{"formula": "B2 PdCu", "sg": "Pm-3m", "case": "(110) surface, 6.3 Å film", "xc": "r2SCAN", "remark": "doubtful", "DOS within ~0.2 eV of E_F [states/eV per atom]": 0.672}
{"formula": "ScN (scandium nitride)", "case": "film, in (001) orientation,, about 9 Å thick, with Al for the outermost Sc", "xc": "TPSS", "E_vac − E_VBM [eV]": 5.36}
{"formula": "Ta₄NbMoC₆ (tantalum niobium molybdenum carbide)", "sg": "Cm", "xc": "r2SCAN", "DOS within ~0.4 eV of E_F [states/eV per atom]": 0.325}
{"formula": "epsilon-ZrH2", "sg": "I4/mmm", "case": "N substituting for H, 1 in 32", "xc": "PBEsol", "DOS within ~0.4 eV of E_F [states/eV per atom]": 0.278}
{"formula": "CuGaS₂ (copper gallium sulfide)", "sg": "Pmn2₁", "xc": "PBE+D3(BJ)", "DOS within ~0.4 eV of E_F [states/eV per atom]": 0.051}
{"formula": "Sn2AsP", "sg": "P4/mmm", "xc": "PBE+D3(BJ)", "bulk modulus B [GPa]": 74}
{"formula": "tetragonal FeTe", "case": "two-dimensional crystal, 2 layers", "xc": "PBE", "net magnetization [μ_B/atom]": 1.02}
{"formula": "TiNbGe₄ (titanium niobium germanide)", "sg": "F222", "xc": "MACE-MPA-0 (machine-learned potential)", "shear modulus (VRH average) [GPa]": 103.3, "modulus of elasticity (Hill average) [GPa]": 253.9, "Poisson's ratio (Hill)": 0.229, "longitudinal sound velocity v_l (polycrystalline) [km s⁻¹]": 6.326, "speed of sound (shear waves, polycrystal) [km s⁻¹]": 3.750, "Θ_D (elastic) [K]": 488.2}
{"formula": "TiMoS4", "sg": "P-6m2", "case": "neutral S vacancy (next to 3 Ti), 24-atom cell", "xc": "LDA", "remark": "doubtful", "DOS within ~0.4 eV of E_F [states/eV per atom]": 0.264}
{"formula": "Cs₃Sn₂PbI₉ (cesium tin lead iodide)", "sg": "P3̄m1", "xc": "SevenNet-0 (machine-learned potential)", "E_form [eV atom⁻¹]": -1.11}
{"formula": "SnGeSe2", "sg": "Pmc21", "case": "sheet, 2 layers", "xc": "rev-vdW-DF2", "remark": "doubtful", "E_vac − E_CBM [eV]": 4.16}
{"formula": "HfCoNiSi2", "sg": "I-4m2", "xc": "PBE", "E_form [eV atom⁻¹]": -0.73}